DFT results

* AgZnAlF$_{6}$ (P-31c, #163), conduction-band electrons: HSE06+SOC thermoelectric power at 900 K and a carrier density of 1e+18 cm⁻³ -558 μV K⁻¹, thermoelectric power at 900 K and a carrier density of 1e+19 cm⁻³ -362 μV K⁻¹, thermoelectric power at 900 K and a carrier density of 1e+20 cm⁻³ -178 μV K⁻¹
* YAgSe$_{2}$ (P-42$_{1}$m, #113), valence-band holes: HSE06+SOC thermoelectric power at 900 K and a carrier density of 1e+18 cm⁻³ 572 μV K⁻¹, thermoelectric power at 900 K and a carrier density of 1e+19 cm⁻³ 376 μV K⁻¹, thermoelectric power at 900 K and a carrier density of 1e+20 cm⁻³ 198 μV K⁻¹, thermoelectric power at 900 K and a carrier density of 1e+21 cm⁻³ 125 μV K⁻¹
* SiO2 (R-3), electrons: HSE06+SOC thermoelectric power at 900 K and a carrier density of 1e+18 cm⁻³ -573 μV K⁻¹, thermoelectric power at 900 K and a carrier density of 1e+19 cm⁻³ -376 μV K⁻¹, thermoelectric power at 900 K and a carrier density of 1e+20 cm⁻³ -187 μV K⁻¹
* chalcopyrite BeSnAs$_{2}$ (I-42d, #122), conduction-band electrons: r2SCAN+SOC (remark: The undoped crystal's own electrons and holes change the coefficient by 10 μV/K or more up to 10¹⁸ per cm³ at 900 K, and the second set's often at heavier doping and lower temperature too. Those values hang on the gap, and on giving electrons and holes the same relaxation time. r2SCAN usually makes a gap too narrow. HSE06 gives these bands a gap of 1.22 eV) thermoelectric power at 900 K and a carrier density of 1e+18 cm⁻³ -556 μV K⁻¹, thermoelectric power at 900 K and a carrier density of 1e+19 cm⁻³ -444 μV K⁻¹, thermoelectric power at 900 K and a carrier density of 1e+20 cm⁻³ -263 μV K⁻¹, thermoelectric power at 900 K and a carrier density of 1e+21 cm⁻³ -135 μV K⁻¹